Calculated properties

encounter complex for gas-phase conversion of NbI₅ and BH₃ into NbHI₄ and BH₂I by ligand exchange, spin multiplicity 1; ωB97M-V//ωB97X-D3(BJ) (remark: not checked against measurements); relative enthalpy ΔH at 298 K (isolated reactants taken as zero): -28.0 kJ/mol
amorphous oxide with a metal composition of In:Ga:Zn = 5:1:3, In atom (bonded to 5 O; to 6 O without the defect; 2.35 Å from the defect) at an O vacancy (charge +2; the missing O was bonded to 2 In and 1 Zn; nearest metals Zn at 2.2 Å, In at 2.3 Å, In at 2.7 Å, Zn at 3.2 Å and In at 3.3 Å); r²SCAN (remark: such values missed their lab check, which had only other elements; a learned potential made the glass); C_Q(¹¹⁵In): 225 MHz; EFG tensor asymmetry: 0.61
methylated amorphous SiO2 (a model of SiOCH), with 2.8 Si-CH3 and 1.4 OH per nm², reaction BuPO3H2 → O2P(OH)Bu* + H* (by O-H scission, opening one of the surface's Si-O bonds; BuPO3H2 = butylphosphonic acid), 1.45 nm² cell, gas at 10 Pa; transition-state theory on optB88-vdW//r2SCAN+rVV10 (remark: r2SCAN+rVV10 missed its lab check on sticking probabilities; a lower path may exist; one patch of a glass that a learned potential made; the slab may have a lower form; with estimated vibrations); log10 of the rate constant from the adsorbed state in s⁻¹ at 250 °C: -3.5
amorphous oxide with a metal composition of In:Ga:Zn = 2:1:2, O atom (bonded to 1 Ga and 3 Zn; 2.99 Å from the defect) at an O vacancy holding one H (charge -1; as H on metal; the missing O was bonded to 1 In, 1 Ga and 2 Zn; nearest metals Ga at 1.5 Å, In at 1.9 Å, Zn at 2.2 Å, In at 3.0 Å and In at 3.6 Å); r²SCAN (remark: such values missed their lab check; a learned potential made the glass; metals trap two of the electrons, and in HSE06 such forms are almost never as stable as charge +1); ¹⁷O C_Q: -3.89 MHz; EFG tensor asymmetry: 0.68
Si(100)-(2×1), with one OH and one H on each dimer, and every OH on the same side of the row, Zr atom (bonded to 4 N, and to O of the surface) of intact adsorbed Zr(NMe2)4, coverage 0.85 per nm²; HSE06 ΔSCF on r2SCAN+rVV10 geometries (remark: its lab check passed, but had no case like this; its calibration, in a metal, may not carry over; at best metastable, as a reacted form is lower; less sure for a transition metal in a compound); Zr 3d5/2 binding energy (referenced to the vacuum level of the adsorbate-free surface, calibrated to one measured line): 184.71 eV
gaseous BiH⁺, doublet, cation of: bismuth monohydride; ωB97X-D3(BJ); E_ZPE: 0.121 eV; vibrational wavenumber in the harmonic approximation: 1950 1/cm
one Ru adatom on freestanding monolayer h-BN with a ring vacancy of six atoms whose 6 edge atoms each bear one H; RPBE on r2SCAN+rVV10 geometries (remark: the same calculation in r2SCAN+rVV10 missed its lab check; a lower site may be missing; the atom pulls one of the sheet's from its place; a lower state that displaces an atom of the sheet isn't counted); −ΔE_ads at the most stable site, relative to the free atom: 1.31 eV; lowest-energy-site energy with respect to an adatom on the pristine monolayer: -0.96 eV
O-site N dopant in a-InGaZnO₄; HSE (remark: a learned potential made the glass; not checked against measurements, and a related check on crystals missed); site-to-site standard deviation of the oxygen vacancy filling energy (from ½N₂, charge 0 → -1, EF at the conduction band minimum): 0.42 eV; site-to-site standard deviation of the oxygen vacancy filling energy (from ½N₂, charge +2 → -1, EF at the conduction band minimum): 0.65 eV
amorphous Al₂O₃ surface bearing 7.2 OH groups per nm², reaction [C4H10O3Si]H* + MoCl5 → [C4H10O3Si]MoCl4* + HCl at a full inhibitor layer of butyltrihydroxysilane (bound by Si(nBu)(OH)3 + OH* → SiC4H11O3* + H2O; 3.6 per nm²), less one molecule per cell,, cell footprint 1.11 nm²; optB88-vdW//r2SCAN+rVV10 (remark: not checked against measurements; one patch of a glass that a learned potential made; the reference layer relaxed to a lower form; the slab has a lower form); TS energy relative to separated reactants: -0.52 eV; transition-state energy relative to the adsorbed state: 0.89 eV; reaction energy from the separated reactants to the separated products: -0.89 eV
C₂H₆ adsorbed on the Co/Si-terminated CoSi(100) surface; optB88-vdW//rev-vdW-DF2 (remark: the same calculation in rev-vdW-DF2 missed its lab check on binding energies); Gibbs adsorption energy within the harmonic approximation at 200 °C and 10 Pa: 0.62 eV; Gibbs adsorption energy within the harmonic approximation at 300 °C and 10 Pa: 0.82 eV; Gibbs adsorption energy within the harmonic approximation at 400 °C and 10 Pa: 1.02 eV
non-polar orthorhombic (Pbcn) Hf0.5Zr0.5O2 with Al on 6.25% of the cation sites and Ta on 6.25% of the cation sites, stress-free, one quasi-random Hf14Zr14Al2Ta2O64 cell; r²SCAN (remark: not checked against measurements); relative energy with respect to the ferroelectric Pca2_1 phase: 8.4 meV per formula unit
the gas-phase dissociative ionization e⁻ + VO → V + O⁺ + 2 e⁻; B2GP-PLYP-D3(BJ)//ωB97X-D3(BJ) (remark: not checked against measurements; a ground state's spin is unsure); thermochemical reaction threshold ΔE(0 K): 20.09 eV
bulk solid phase of In₂O₃ (Ia-3), etch reaction 1/2 In2O3(s) + 3 Hdmae(g) → In(dmae)3(g) + 1.5 H2O(g) (dmae = 2-dimethylaminoethoxide); ωB97M-V//r2SCAN+rVV10 (remark: only r2SCAN+rVV10 has a lab check's verdict); net reaction energy per atom removed: 0.85 eV
gaseous Ba(OH)2, name: dihydroxobarium; ωB97M-V//ωB97X-D3(BJ); Ba 6s character of the excess-electron orbital in the relaxed anion: 55 %; share of the attached electron's orbital in the relaxed anion not accounted for by the isolated atoms' occupied shells: 43 %; RMS radius of the excess-electron orbital in the relaxed anion: 4.4 Å
Ir(acac)(CO)* on the Ir(111) surface, acac: acetylacetonate; r2SCAN+rVV10//rev-vdW-DF2 (remark: the same calculation in rev-vdW-DF2 missed its lab check); formation energy ΔEf with respect to solid iridium and gaseous CH₄, H₂O and H₂: 6.72 eV
CH₃NC(CH₃)NC adsorbed on the Rh (111) facet; RPBE//rev-vdW-DF2 (remark: the same calculation in rev-vdW-DF2 missed its lab check); E_form (ref. CH₄(g), NH₃(g), H₂(g)): 5.82 eV